First-principles data

Compound & Case & Theory & Sb–S separation [Å] \\
\hline
gaseous Sb(SH)⁺ & doublet, cation of: (sulfanyl)antimony & ωB97X-D3(BJ) & 2.276 \\
gaseous Sb(SH) & name: (sulfanyl)antimony & ωB97X-D3(BJ) & 2.388 \\